near-interface V_C at SiO₂/4H-SiC(1-100), 1.2 Å past interface 2 into 4H-SiC, position bonded to 4 silicon atoms; TASK (remark: one site in one model; the same calculation in HSE06 missed its lab check); effective correlation energy U_eff at charge state 0: 1.62 eV
missing O atom near the interface of a GeO₂ film on Ge(110), a-GeO₂ side, 0.6 Å from interface 1, site with 2 Ge nearest neighbors; HSE06 (remark: one site in one model; this method missed its lab check); effective correlation energy U_eff at charge state +1: -0.33 eV